Simulation summary

Compound	Symmetry	System	Method	Remark	Result
InGa3Sb3As	P3m1	-	DFT-PBE	-	atomic volume 30.0 Å^3/atom
Al4Se3S	P3m1	-	DFT (LDA)	-	hole eff. mass (directional harmonic avg.) 0.404 m0; modulus of rigidity (Hill average) 19.13 GPa; isotropic Young's modulus in the Voigt–Reuss–Hill (VRH) scheme 48.23 GPa; C11 100.2 GPa; C12 27.15 GPa
KRbBi2F8	P2/m	-	DFT-PBEsol	-	min. optical phonon freq. at Γ (imag. as negative) 36.57 cm⁻¹; mean electronic dielectric constant ε∞ 2.722
BiTeCl	P6_3mc	uniaxial [0001] strain of +0.75%	r2SCAN+D3(BJ)	-	hole eff. mass (directional harmonic avg.) 0.820 m0; E_strained − E_unstrained 0.108 meV/atom; uniaxial stress σ (positive in tension) 0.140 GPa
SnMoS4	Imma	under 1 GPa	DFT-PBEsol	-	density of electronic states g(E) within roughly 0.4 eV on either side of the Fermi level 0.488 states/eV per atom
LaAl4	I4/mmm	-	DFT-PBEsol	without LO-TO splitting	highest Γ-point phonon frequency 380 cm⁻¹
spinel MgRh2O4	Fd-3m	+2% biaxial strain in the (111) plane	MACE-MPA-0 (machine-learned potential)	-	E_strained − E_unstrained 5.985 meV/atom; ⟨σ∥⟩ (tension positive) 4.180 GPa
2H-AlP	-	(0001) plane strained biaxially by -1%	DFT-r2SCAN	without LO-TO splitting	highest Γ-point phonon frequency 449 cm⁻¹